Computed values

Sc3Ir3Ge2B [P-62m]
functional: r2SCAN
Ir–B nearest-neighbor distance: 2.36 Å
Sc–B nearest-neighbor distance: 2.60 Å
Ir–Ge nearest-neighbor distance: 2.62 Å

RbZn₂F₆ [P-31m, No. 162]
functional: r2SCAN
interband contribution to ε_2 at 0.5 eV: 4.2
interband contribution to ε_2 at 0.75 eV: 0.09
interband contribution to ε_2 at 1 eV: 0.03
interband contribution to ε_2 at 1.25 eV: 3.2
interband contribution to ε_2 at 1.5 eV: 3.1
interband contribution to ε_2 at 2 eV: 2.0

barium thioaluminate (BaAl₂S₄) [Cccm, No. 66]
functional: r2SCAN+rVV10
bulk-to-shear modulus ratio: 1.76
P-wave velocity V_P: 4.76 km s⁻¹
v_t: 2.71 km s⁻¹
mean acoustic wave velocity: 3.01 km s⁻¹
Debye temperature: 306 K
κ_ph,min: 0.66 W m-1 K-1

BaSrCdSb₂ [Cmc2₁, No. 36]
functional: r2SCAN+rVV10
Cd–Sb nearest-neighbor distance: 2.89 Å
Sr–Sb nearest-neighbor distance: 3.27 Å
Ba–Sb nearest-neighbor distance: 3.46 Å

Ca₂Sc₂Bi₂P [I4/mmm, No. 139]
functional: r2SCAN+rVV10
phosphorus electric field gradient (V_zz): 3.21 ×10²¹ V/m²
P quadrupolar asymmetry parameter η_Q: 0.00

Ca₃Au₄Sb₂ [C2/m, No. 12]
functional: r2SCAN
DOS(E_F) (with SOC): 0.25 per eV per atom

KLaHg₂Cl₈ [P-1, No. 2]
functional: r2SCAN+rVV10
E_form: -1.68 eV/atom

CaAu₂F₈ [Pnnm, No. 58]
functional: r2SCAN
effective mass of electrons: 6.10 mₑ

RuAsO₄ [I4₁md, No. 109]
functional: r2SCAN
stiffness matrix element C11: 482 GPa
stiffness matrix element C12: 17.4 GPa
stiffness matrix element C13: 126 GPa
stiffness matrix element C33: 572 GPa
stiffness matrix element C44: 118 GPa
stiffness matrix element C66: 31.1 GPa

ScMgRh [Pnma, No. 62]
functional: r2SCAN
interband contribution to ε_2 at 0.5 eV: 51
interband contribution to ε_2 at 0.75 eV: 41
interband contribution to ε_2 at 1 eV: 42
interband contribution to ε_2 at 1.25 eV: 36
interband contribution to ε_2 at 1.5 eV: 27
interband contribution to ε_2 at 2 eV: 20

ordered Ta₂.₅Nb₀.₅Pt [P-4m2, No. 115]
functional: r2SCAN
N_5d(E_F) of Ta in states/(eV·Ta atom): 1.13
N_4d(E_F) of Nb in states/(eV·Nb atom): 1.41
N_5d(E_F) of Pt in states/(eV·Pt atom): 0.54

MnRhSn4 [I422]
functional: r2SCAN
manganese electric field gradient (V_zz): -2.45 ×10²¹ V/m²
Mn quadrupolar asymmetry parameter η_Q: 0.00
Mn quadrupolar coupling magnitude: 19.6 MHz
max. NQR freq. (Mn): 5.88 MHz
rhodium electric field gradient (V_zz): -5.10 ×10²¹ V/m²
Rh quadrupolar asymmetry parameter η_Q: 0.00